[PBEsol] Al in place of Ti in the a-HfO2 stack between Ti3AlC(001) electrodes, electrode surface layer at interface 1, site coordination 4 Al + 1 C + 1 O, 7.2×10¹³/cm² (remark: one site in one model; the oxide holds a little charge at the Fermi level; only its sign was checked against measurements): electron Schottky barrier shift (positive if the effective work function rises) = -0.03 eV
[HSE06] aluminum on hafnium's site in a stack of monoclinic HfO2(010) sandwiched between Pt(111) electrodes, 7-fold O-coordinated site in m-HfO2, 3.1 Å from the electrode's outermost plane at interface 1, 9.4×10¹³ cm⁻² (remark: one site in one model; the defect moves or rebonds away from this site; run without spin; only its sign was checked against measurements): electron Schottky barrier shift (positive if the effective work function rises) = 0.13 eV
[r2SCAN] H_O in the TiN(001)/m-HfO2(010)/TiN(001) stack with 3.7 excess O per nm², interface 1, 2.0 Å from the electrode's outermost plane, site bonded to 2 Hf and 1 Ti, 9.4×10¹³ /cm² (remark: one site in one model; only its sign was checked against measurements): electron Schottky barrier shift (positive if the effective work function rises) = -0.05 eV
[r2SCAN] N_O defect in a Mo(110)/m-HfO2(010)/Mo(110) MIM structure with 5.6 additional O atoms per nm², interface 1, 1.7 Å from the electrode's outermost plane, site bonded to 2 Hf and 1 Mo, 9.4×10¹³ /cm² (remark: one site in one model; only its sign was checked against measurements): electron Schottky barrier shift (positive if the effective work function rises) = 0.05 eV
[LAK] interstitial H in a stack of orthorhombic Hf0.5Zr0.5O2 between TiN(111) electrodes, electrode side of interface 1, 2.6 Å from the interface, 6.3×10¹³ /cm² (remark: one site in one model; the oxide holds a little charge at the Fermi level; only its sign was checked against measurements): electron Schottky barrier shift (positive if the effective work function rises) = 0.00 eV
[LAK] single missing O atom in a stack of amorphous Al2O3 between two Mo(110) electrodes, interface 1, 1.1 Å from the electrode's outermost plane, site bonded to 1 Al and 3 Mo, 8.9×10¹³ /cm² (remark: one site in one model; only its sign was checked against measurements): electron Schottky barrier shift (positive if the effective work function rises) = 0.07 eV
[HSE06] lanthanum on hafnium's site in a stack of monoclinic HfO2(010) sandwiched between W(110) electrodes, 2.6 Å from the electrode surface plane at interface 1, coordinated by 5 O, 9.4×10¹³ cm⁻² (remark: one site in one model; only its sign was checked against measurements): electron Schottky barrier shift (positive if the effective work function rises) = 0.07 eV
[PBEsol] interstitial H in a stack of orthorhombic Hf0.5Zr0.5O2 between W(001) electrodes with 6.0 more O per nm², 7.5×10¹³ defects/cm² in the electrode's outermost atomic layer at interface 1 (remark: one site in one model; only its sign was checked against measurements): electron Schottky barrier shift (positive if the effective work function rises) = -0.01 eV
[r2SCAN] Si on Ru's site in a stack of amorphous HfO2 between Ru(0001) electrodes, electrode surface layer at interface 1, local coordination 1×Hf + 9×Ru, areal concentration 10.5×10¹³ cm⁻² (remark: one site in one model; only its sign was checked against measurements): electron Schottky barrier shift (positive if the effective work function rises) = -0.07 eV
[r2SCAN] N vacancy in a stack of amorphous HfO2 and amorphous SiO2 between TiN(001) electrodes with 1.7 more O per nm², 4.2 Å inside the electrode from interface 1 (with the amorphous HfO2), at a site bonded to 6 Ti, 8.6×10¹³ per cm² (remark: one site in one model; only its sign was checked against measurements): electron Schottky barrier shift (positive if the effective work function rises) = -0.01 eV
[PBEsol] interstitial H in a metal/insulator/metal stack of amorphous SiO2 between Mo(110) electrodes, with 1.8 more O per nm², electrode side of interface 1, 3.8 Å from the interface, 8.9×10¹³ /cm² (remark: one site in one model; includes a wider rearrangement of the stack; only its sign was checked against measurements): electron Schottky barrier shift (positive if the effective work function rises) = -0.03 eV
[PBEsol] interstitial nitrogen in an a-Al2O3 stack contacted on both sides by TaN(001) electrodes, with an O excess of 4.8 nm⁻², 8.0×10¹³ defects/cm² in the electrode's outermost atomic layer at interface 1 (remark: one site in one model; another form of the defect shifts it differently; only its sign was checked against measurements): electron Schottky barrier shift (positive if the effective work function rises) = 0.16 eV
[LAK] interstitial H in a TiN(001)/m-ZrO2(010)/TiN(001) stack, electrode side of interface 2, 3.6 Å from the interface, 9.2×10¹³ /cm² (remark: one site in one model; the oxide holds a little charge at the Fermi level; only its sign was checked against measurements): electron Schottky barrier shift (positive if the effective work function rises) = 0.03 eV
[HSE06] substitutional La_Si in the a-SiO2-based stack between Ru(0001) electrodes, O excess 1.1 nm⁻², 2.8 Å from the electrode surface plane at interface 1, coordinated by 4 O, 10.5×10¹³ cm⁻² (remark: one site in one model; includes another atom's leaving its site; run without spin; only its sign was checked against measurements): electron Schottky barrier shift (positive if the effective work function rises) = 0.34 eV
[PBEsol] H interstitial in an electrode/dielectric/electrode stack of (001)-oriented monoclinic HfO2 between TaC(001), 1.9 Å from the outermost atomic plane of the electrode at interface 1, 7.5×10¹³ cm⁻² (remark: one site in one model; only its sign was checked against measurements): electron Schottky barrier shift (positive if the effective work function rises) = 0.12 eV
[LAK] O vacancy in TaN(001)/a-HfO2/TaN(001), site in the amorphous HfO2 film with 3 Hf bonds, 3.7 Å from the electrode's outermost plane at interface 2, 8.0×10¹³ cm⁻² (remark: one site in one model; only its sign was checked against measurements): electron Schottky barrier shift (positive if the effective work function rises) = -0.02 eV
[r2SCAN] interstitial-type H defect in an electrode/dielectric/electrode stack of W(110) and amorphous Al2O3, 1.1 Å from the outermost atomic plane of the electrode at interface 1, 8.8×10¹³ cm⁻² (remark: one site in one model; another form of the defect shifts it differently; only its sign was checked against measurements): electron Schottky barrier shift (positive if the effective work function rises) = -0.15 eV
[PBEsol] N vacancy in a TiN(001)/amorphous Ta2O5/TiN(001) stack with 5.2 more O per nm², 6-fold Ti-coordinated site in the electrode, 4.3 Å from interface 1, 8.6×10¹³ cm⁻² (remark: one site in one model; only its sign was checked against measurements): electron Schottky barrier shift (positive if the effective work function rises) = 0.04 eV
[HSE06] interstitial H in a stack of amorphous Al2O3 between TiN(001) electrodes, 3.6 Å inside the electrode from interface 2, 8.6×10¹³ per cm² (remark: one site in one model; only its sign was checked against measurements): electron Schottky barrier shift (positive if the effective work function rises) = 0.02 eV